DFT results

hybrid DFT (HSE06) gives a 2D sheet of TiSn2Se6 (uniaxially strained by +1.5% along a shortest lattice vector) a theoretical smallest direct gap of 1.323 eV.

CHGNet 0.3.0 (machine-learned potential) gives LaLiH2F2 (R3m) (at 8 gigapascals) a volume of 11.3 Å³/atom.

PBE+D3(BJ) predicts that WSeTe (P-6m2) has a volume of 22.0 Å³/atom.

DFT (PBE) gives a 2D sheet of CoCrS2Br2 (biaxial strain ε∥ = +0.5%) a mean distance to the nearest neighbour of 2.364 Å, a height between the outermost atoms of 5.541 Å, a shortest distance from S to its first shell of neighbours of 2.265 Å and a longest distance from S to its first shell of neighbours of 2.384 Å.

GW (G0W0@PBE) gives Li2O (Fm-3m) (+2.4% biaxial strain in the (001) plane) a theoretical band gap of 7.07 eV. In the lab, unstrained Li2O (Fm-3m) shows a band gap of 8.0 eV (single crystal).

PET-OMat-S (machine-learned potential) predicts that Ni2VSb (Fm-3m) has a lowest optical phonon at the zone centre (negative if imaginary) of 100.4 cm⁻¹.

DFT (LDA) gives InAl2As2Sb (Imm2) a theoretical band gap of 0.64 eV.

rVV10 gives ZrPtS4 (P2/m) a lowest optical phonon at the zone centre (negative if imaginary) of -106.8 cm⁻¹.

DFT (PBEsol) gives CuCdZnO3 (P3m1) a theoretical band gap of 0.00 eV.

revPBE gives ordered Cd0.4Zn0.6Se0.8Te0.2 (Imm2) a volume of 28.8 Å³/atom.

DFT (PBEsol) predicts that Co3Ag (Pmmm) has a magnetic moment of 1.24 μB/atom.

DFT (PBEsol) predicts that AgLaNb2O7 (I-4m2) (at 7.5 gigapascals) has a change in volume of -6.131 %.

r²SCAN+rVV10 gives TaW2N3 (C2/m) (at 7.5 gigapascals) a theoretical band gap of 0.00 eV.

DFT (PBE) predicts that ordered Ge0.75Si0.25 (P3m1) has a formation energy of 0.03 eV/atom.

revTPSS gives a 2D sheet of ordered W0.5Mo0.5Te2 an ionization potential of 4.83 eV.

DFT (LDA) predicts that N2OBr (R-3m) has a volume of 13.5 Å³/atom.

DFT (PBE) gives Mg2SnSe2Te (P3m1) (at 1.5 GPa) (remark: doubtful: the gap is so narrow that the bands may be inverted) an electron effective mass of 0.25 m_e.

DFT (PBE) predicts that Sr2InFeSi2 (Pnma) has a magnetic moment of 0.13 μB/atom.

DFT (r2SCAN) gives rock-salt PbSe (Fm-3m) (-1% biaxial strain parallel to (001)) an energy relative to the unstrained cell of 2.859 meV/atom and a mean in-plane stress, positive in tension of -1.493 GPa.

DFT (PBE) predicts that Li4Cu2GeSb (P-4m2) (+2.4% biaxial strain in the (100) plane) has a volume of 15.1 Å³/atom.

PBE+D3(BJ) predicts that SnCuO2 (P4mm) has an elastic constant C13 of 27.24 GPa, an elastic constant C33 of 14.32 GPa, an elastic constant C44 of 3.91 GPa and a Poisson's ratio (Hill average) of 0.318.

DFT (LDA) predicts that FeCoB2 (Pmc2_1) has a density of states within about 0.2 eV of the Fermi level of 0.675 states/eV per atom, a spin polarisation near the Fermi level of -55.88 % and a largest spin moment on one atom of 0.833 μB.

DFT (PBEsol) gives a 2D sheet of Zr2VWSe8 (biaxial strain ε∥ = +2.4%) (remark: not the ground state) a density of states within about 0.2 eV of the Fermi level of 0.616 states/eV per atom, a spin polarisation near the Fermi level of 36.70 %, a largest spin moment on one atom of 1.295 μB, an energy relative to the unstrained cell of 9.712 meV/atom and a mean in-plane stress, positive in tension of 1.697 N/m.

hybrid DFT (HSE06) predicts that CsCrCl3 (P6_3/mmc) has a largest spin moment on one atom of 3.786 μB. Experiment gives CsCrCl3 (phase not stated) an ordered moment of 3.2 μB (for Cr, neutron diffraction).